crystal	symmetry	system	method	remark	result
gas-phase ion-pair formation e⁻ + Co(tBu-dad) → Co⁺ + tBu-dad⁻ + e⁻	-	tBu-dad: 1,4-di-tert-butyl-1,4-diazabutadiene	PBE0-D3(BJ)//ωB97X-D3(BJ)	not checked against measurements; a ground state's spin is unsure	Eth (thermochemical, 0 K) 9.43 eV
low-density a-InGaZnO4 (ρ = 5.53 g/cm³)	-	O atom (bonded to 2 In and 1 Ga; 3.27 Å from the defect) at an O vacancy holding one H (charge -1; as H on metal; the missing O was bonded to 1 In, 1 Ga and 2 Zn; nearest metals Ga at 1.9 Å, Zn at 2.0 Å, In at 2.2 Å, Zn at 2.7 Å and Ga at 3.5 Å)	r2SCAN meta-GGA	such values missed their lab check; a learned potential made the glass; it may ionize in a larger cell; metals trap two of the electrons, and in HSE06 such forms are almost never as stable as charge +1	¹⁷O quadrupole coupling C_Q (eQV_zz/h) 4.68 MHz; η (EFG) 0.34
rutile cell of 8 TiO2 formula units with 2 Ti replaced with Al and 1 O atom removed	-	P1 configuration, lowest in energy of those found, (101) film with in-plane lattice 50% of the way from unstrained to SnO2-matched, ideal rutile setting	DFT-LDA	the same calculation in r2SCAN+rVV10 missed its lab check; the cell is polar, so this may be a frozen ferroelectric's response; r2SCAN+rVV10 missed a lab check of how strain shifts anatase's soft mode; undoped rutile TiO2 comes out much too soft	soft-mode frequency (E ∥ a) 244 1/cm; frequency of the b-polarised soft phonon 244 1/cm; frequency of the soft mode polarized along c 127 1/cm; soft-mode fraction of the ionic dielectric tensor component ε_ion,aa 0.11; fraction of the b-axis ionic permittivity due to the soft mode 0.12; ratio of the soft-mode dielectric strength to the ionic permittivity along c 0.60
niobium arsenide (NbAs)	I4_1md	free-standing [110] NW (diameter 0.61 nm), 8-atom Nb4As4 repeat unit, axial transport at 300 K	RPBE on rescaled r²SCAN geometries	not checked against measurements; partly reconstructed from the ideal cut	ballistic conductance G with a rigid -0.2 eV shift of the Fermi level 3.03 G₀; ballistic conductance G with a rigid -0.1 eV shift of the Fermi level 3.00 G₀; ballistic conductance G with a rigid +0.1 eV shift of the Fermi level 3.00 G₀; ballistic conductance G with a rigid +0.2 eV shift of the Fermi level 3.00 G₀
Si dangling bond with three C back bonds near the interface of SiO2 on 4H-SiC{0001} polar faces	-	0.8 Å into the 4H-SiC from interface 1, the Si face, (0001), of 4H-SiC against SiO2, total charge -1, reaction: Si-H + H in a bond of the channel → bare Si + H2	HSE06 hybrid DFT	one path at one site in one model; the bonds that change differ from those named; an end point may not be fully relaxed; more than one step, with one saddle converged; this method missed its lab check	energy of the transition state relative to the neutral dangling bond alone, H2 in the gas and an electron at the conduction edge of 4H-SiC 1.08 eV
Br_S in free-standing monolayer GaS	-	-	r²SCAN+rVV10	-	favoured charge state q for EF in the middle of the gap 1 e
homogeneous gas reaction MoO2Br2 + CH3OH → MoO(CH3O)(OH)Br2 (addition route)	-	-	ωB97M-V//ωB97X-D3(BJ)	not checked against measurements	activation enthalpy ΔH‡ at 298 K for the singlet pathway from isolated reactants 68.9 kJ mol⁻¹
a-InGaZnO (In:Ga:Zn = 1:1:2)	-	O vacancy (charge +1; the missing O was bonded to 3 In and 1 Zn; nearest metals In at 2.0 Å, Zn at 2.0 Å, In at 2.4 Å, In at 2.8 Å and Zn at 3.7 Å)	LAK on r²SCAN geometries	not checked against measurements; a learned potential made the glass; this form is never the stable one in HSE06	standard deviation of the full EPR spectrum due to In, Ga and H hyperfine splittings 235.8 mT; root-mean-square width of the entire electron spin resonance spectrum arising from indium, gallium and hydrogen hyperfine interactions (neglecting the nucleus that broadens it most) 30.2 mT; spin-density participation ratio normalised to a cell of about 160 atoms 0.069
the aqueous cleavage of the Si-O bond of SiH3-OSiH3 (a cluster model of hydrogen silsesquioxane) by water	-	3 further explicit waters, in pure water, associative path	B3LYP-D4/C-PCM	this method missed its lab check	free energy difference at 25 °C between the two points that fix the ωB97M-V barrier (upper minus lower) 95.1 kJ mol⁻¹
HCOOH⁺ → HOCO⁺ + H (gas phase)	-	parent molecule: formic acid	ωB97M-V//ωB97X-D3(BJ)	not checked against measurements	fragmentation energy at 0 K 1.06 eV
wurtzite AlN doped with 16.7% B on the cation sites	-	(0001) film, +3% biaxial strain, one Al40B8N48 SQS	DFT-LDA	the same calculation in HSE06 missed its lab check	computed band gap (counting any defect levels) 3.8 eV
bixbyite indium oxide	Ia-3	Ir atom occupying an In lattice site (Ir_In), charge state 0, at the In site with 6 O neighbors at 2.18 Å	r2SCAN meta-GGA	-	avg. Bader charge (6 O sites, 2.1 Å from defect center) -1.18 e; avg. Bader charge (6 In sites, 3.3 Å from defect center) 1.92 e; avg. Bader charge (3 In sites, 3.8 Å from defect center) 1.93 e
aqueous cleavage of the Si-O bond of Si(OH)2(O⁻)-OSiH3 (a cluster model of SiO2 in an alkali) by HF	-	associative pathway, 3 additional explicit waters, etchant concentration 1 mol/L	ωB97M-V/C-PCM//B3LYP-D4	this method missed its lab check; the change with temperature is unreliable	log10 of the pseudo-first-order Eyring rate constant per bond in s⁻¹ at 80 °C and 1 mol/L etchant 5.7
gaseous RhOI⁺	-	quartet, cation of: iodooxorhodium	r²SCAN-D4//ωB97X-D3(BJ)	the doublet is spin-contaminated, so the true gap may differ much; a ground state's spin is unsure	electronic energy difference E(doublet) − E(quartet) 0.12 eV
Ru(0001) (clean surface)	-	(1,3-cyclohexadiene)(p-cymene)ruthenium adsorbed on a full inhibitor layer of (dimethylamino)trimethylsilane (bound by SiMe3(NMe2) → SiC5H14N* + ½ H2; 1.9 per nm²), 1.57 nm² slab cell, gas phase at 10 Pa	transition-state theory on rev-vdW-DF2//r²SCAN+rVV10	not checked against measurements; with estimated vibrations	log10(equilibrium coverage) of the molecularly adsorbed species at 250 °C, as a fraction of sites and with reactions neglected -11.0
amorphous Si3N4 functionalized with NH2 (4.3/nm²) and NH (4.3/nm²)	-	etch step (*N)SiF3 + HF(g) → *NH + SiF4(g) (HF breaking the last Si-N back bond, with a neighbouring group of the surface as the proton's relay; once the site has reacted with 2 HF; the site also has a dative bond to *NH2), initial d(Si–F) = 1.61, 1.61 and 1.63 Å, d(Si–N) = 1.73 and 2.15 Å at the reacting Si, 1.73 Å bond cleaved, 1.16 nm² supercell	r²SCAN+rVV10	its edge-sharing tetrahedra may be unusually reactive; one patch of a glass that a learned potential made; one site of one small amorphous model; the surface is metastable, as it has a lower form	E_HOMO − E_vac of the slab (after the step, any gaseous product desorbed) -4.64 eV; vacuum-aligned lowest unoccupied level of the product slab, free of gaseous products -0.78 eV; dipole moment change Δμz per cell (z pointing out of the surface, after minus before the step, any volatile product removed) 0.18 e Å
indium phosphide (InP)	-	Ge atom occupying an In lattice site (Ge_In), q = +1, without phonon-carrier scattering	PBEsol (partly with r²SCAN force constants) + T-matrix and Boltzmann transport	the same calculation in r2SCAN missed its lab check on dopants that give free carriers; the defect's scattering is probably a little low	phononic thermal conductivity at 300 K with 1 × 10¹⁷ defects per cubic centimeter 51.1 W/m-K; 300 K lattice thermal conductivity at a defect density of 1E18 cm-3 50.6 W/m-K; 300 K lattice thermal conductivity at a defect density of 1E19 cm-3 46.5 W/m-K; lattice heat conductivity for 1 × 10²⁰ defects per cubic centimetre at 300 K 30.7 W/m-K; phononic thermal conductivity at 300 K with 1 × 10²¹ defects per cubic centimetre 14.5 W/m-K
the gas-phase dissociation SnMe(NMe2)2⁺ → Sn(NMe2)2 + CH3⁺	-	-	ωB97M-V//ωB97X-D3(BJ)	not checked against measurements	fragmentation energy at 0 K 4.63 eV
tantalum disilicide (TaSi2)	P6_222	O at an interstitial site (O_i)	PBEsol + defect scattering theory	not checked against measurements	Tr(Δρ0)/(3c) (c → 0) 38.1 μΩ cm per at.%
single gas-phase pair of neutral Fe and Cu atoms	-	lowest state found, impact parameter b = 0, vs. Ecm	scalar-relativistic Hartree-Fock	not checked against measurements	turning-point distance for a collision energy of 3000 eV 0.3738 Å
interstitial Ru in a-C:H (36 at.% H)	-	averaged over the lowest-energy site in each cell	DD-PBE0 on r²SCAN geometries	not checked against measurements; the glass is a bond-switching model	E(+/0) - E_VBM 1.40 eV; E(0/−) - E_VBM 2.88 eV
Ni vacancy on Si-terminated fluorite NiSi2(111)	-	most stable termination, unreconstructed	GGA-PBEsol	the same calculation in r2SCAN missed its lab check on pure metals' adatoms; which defect holds an off-stoichiometry is unsure; a lower path may exist; a lower form of the defect may exist; this ideal face wouldn't be stable in equilibrium	diffusion activation energy including the defect formation energy, for the stoichiometric crystal at 300 °C 2.69 eV
reaction MoH2Cp2(g) + 4 CH3CH2OH(g) → Mo(s) + 4 CH3CHO(g) + 5 C2H4(g)	-	-	CCSD(T) with measured sublimation enthalpies	-	heat of reaction at 298 K (ΔH) 2.76 eV
H3PO4-aided reaction of Si(NHSiH3)2(NH2)-NH2 (SiN cluster model) with liquid water to break the Si-N bond	-	associative pathway, 3 additional explicit waters, etchant concentration 1 mol/L	B3LYP-D4/C-PCM	this method missed its lab check; ωB97M-V's Si-N barriers are far below those from measured etch rates	free energy difference at 25 °C between the two points that fix the ωB97M-V barrier (upper minus lower) 61.5 kJ mol⁻¹
gaseous RhO3⁻	-	triplet, anion of: rhodium trioxide	ωB97X-D3(BJ)	-	Rh–O distance (center to ligand) 1.719 Å; O–Rh–O valence angle 120 °
second transition state in the aqueous cleavage of the Si-O bond of Si(OH)-O at a bridgehead of the cage Si(OSiH2O)3SiH (a cluster model of SiO2) by F⁻	-	3 further explicit waters, etchant at 1 mol/L, associative path; at this point: Si-O breaks	B3LYP-D4/C-PCM	-	interatomic distance r(Si-O) for the bond to the departing group 2.354 Å; modulus of the imaginary frequency ωi 190 1/cm
La-doped HfO2/SiO2/Si(001)	-	O atom (bonded to 2 Si at 1.61 to 1.68 Å with an angle of 136°; 1.6 Å from the defect's centre; 0.2 Å into the Si from the Si/SiO2 interface at the channel's upper face) at a Si dangling bond (backed by two Si and one O) (charge +1; 0.9 Å into the Si from the Si/SiO2 interface at the channel's upper face) in a stack	HSE06 hybrid DFT	one small model of the interface	ground-state intrinsic atomic orbital (IAO) charge on the oxygen atom -0.85 e
RuCp2 adsorbed on α-quartz SiO2(0001) with 9.7 geminal silanols per nm²	-	coverage 0.70 per nm², intact	r²SCAN+rVV10	-	surface deformation energy 0.21 eV; adsorbate distortion energy 0.02 eV; adsorbate-surface interaction energy E_int at the adsorbed geometry -0.82 eV; nonlocal dispersion component of E_ads -0.42 eV
CH3NH2* on the Si-terminated RhSi(011) surface (MnP structure type, axes b < a < c)	-	-	rev-vdW-DF2	-	vibrational zero-point energy change accompanying adsorption 0.09 eV; net atoms-in-molecules (AIM) charge of the adsorbate 0.00 e; work function change upon adsorption at one adsorbate per 1.58 nm² -0.83 eV; ω_max of the adsorbate (harmonic) 3367 1/cm
gas-phase dissociative electron attachment e⁻ + ZnHMe → ZnH⁻ + CH3	-	-	r²SCAN-D4//ωB97X-D3(BJ)	not checked against measurements	Eth (thermochemical, 0 K) 2.17 eV
O⁻ formation from gaseous SO(OH)2 by electron-induced ion-pair dissociation, leaving S(OH)2⁺	-	parent molecule: sulfurous acid	B2GP-PLYP-D3(BJ)//ωB97X-D3(BJ)	not checked against measurements	Eth (thermochemical, 0 K) 12.24 eV
bare W(110)	-	MoCl5 adsorbed on a full inhibitor layer of 1,2-ethanedithiol (bound by ethanedithiol → C2H4* + 2 S* + H2; 2.0 per nm²), less one molecule per cell,, 1.48 nm² cell	r²SCAN+rVV10	not checked against measurements; the inhibitors move aside, over an unknown barrier	molecular ΔE_ads (negative for binding) -5.51 eV